Mg2CuIn (space group Cmmm, no. 65)
functional: PET-OMat-S (machine-learned potential)
bulk modulus B_0: 52 GPa

ScPtPd2 (space group P4/mmm, no. 123), at 10 GPa
functional: PBEsol
density of states within about 0.2 eV of the Fermi energy: 0.738 states/eV per atom
Fermi-surface average of v_F: 3.647 10⁵ m/s

Ba2OTe (space group P4/nmm, no. 129), +4.5% shear strain between [001] and [100]
functional: r2SCAN
static ε_r: 15.9

HfN2O6F2 (space group P-3m1, no. 164)
functional: TASK
calculated minimum vertical band gap: 4.389 eV

Ca3MgCu2 (space group P4/mmm, no. 123), +1% biaxial strain in the (100) plane, other dimensions held
functional: PBEsol+D3(BJ)
density of states within about 0.2 eV of the Fermi energy: 0.831 states/eV per atom

YMn2Ga2C (space group P4/mmm, no. 123), -2% uniaxial strain along [100]
functional: HSE06
magnetization M: 0.96 μB per atom

Ga2BSb3 (space group Imm2, no. 44)
functional: LDA
remark: doubtful: it includes the strain energy of another functional's geometry
formation energy from the elements: 0.12 eV atom⁻¹

InGaPSb (space group Pmm2, no. 25), -1.5% uniaxial strain along [100]
functional: SCAN0
calculated E_g: 1.31 eV

HfTi2S6 (space group P-31m, no. 162), -1.5% biaxial strain in the (0001) plane
functional: r2SCAN+D3(BJ)
strain energy per atom: 5.351 meV atom⁻¹
direction-averaged in-plane stress σ_ip (positive for tension): -2.905 GPa

Hf2Ti2O (space group P4/mmm, no. 123), on the lattice of Hf2Zr2O
functional: MACE-MPA-0 (machine-learned potential)
min. optical phonon freq. at Γ (imag. as negative): -55.52 1/cm

TaRu5Al4 (space group P4/mmm, no. 123)
functional: MS0
density of states within about 0.2 eV of the Fermi energy: 0.559 states/eV per atom

AuCuAl (space group P3m1, no. 156), on the lattice of AuCuZn
functional: HSE06
calculated E_g: 0.00 eV

CrVO4-type gallium phosphate
functional: r2SCAN+D3(BJ)
formation energy from the elements: -2.32 eV atom⁻¹
lab value: GaPO4 (trigonal, P3121): formation enthalpy -1413 kJ/mol

WCo (space group Pmma, no. 51), +0.75% biaxial strain in the (001) plane
functional: PET-MAD-S 1.6 (machine-learned potential)
mean atomic volume: 13.0 Å³ per atom

Fr2CsHF2 (space group C2/m, no. 12)
functional: PBEsol
formation energy from the elements: -1.77 eV atom⁻¹

GaAl2BN4 (space group I-4, no. 82)
functional: PET-OMat-S (machine-learned potential)
remark: without LO-TO splitting
maximum zone-center phonon frequency (no LO-TO splitting): 778 1/cm

ZrV2Ru3 (space group P4/mmm, no. 123)
functional: HSE06
remark: doubtful: it includes the strain energy of another functional's geometry
formation energy from the elements: -0.51 eV atom⁻¹

ordered AlP0.75As0.25 (space group I-42m, no. 121), +2.4% uniaxial strain along [001]
functional: HSE06
calculated minimum vertical band gap: 2.298 eV

ordered W0.25Mo0.75Te2 (space group Imm2, no. 44), -1.5% biaxial strain in the (010) plane
functional: r2SCAN+rVV10
mean atomic volume: 25.1 Å³ per atom

fluorite-type strontium fluoride
functional: DSH
calculated E_g: 12.58 eV

SrCa2Ga (space group P4mm)
functional: LDA
formation energy from the elements: -0.22 eV atom⁻¹

Na2HOCl (space group P21/m, no. 11)
functional: MACE-MPA-0 (machine-learned potential)
Debye temperature Θ_D from the average sound velocity: 258.1 K

CSi3 (space group P-6m2, no. 187)
functional: PET-MAD-S 1.6 (machine-learned potential)
min. optical phonon freq. at Γ (imag. as negative): 93.97 1/cm

W4AlB (space group I422, no. 97)
functional: LDA
remark: doubtful: it includes the strain energy of another functional's geometry
excess enthalpy over a mechanical mixture of I4/mcm W2B and I4/mcm W2Al: 109.0 meV atom⁻¹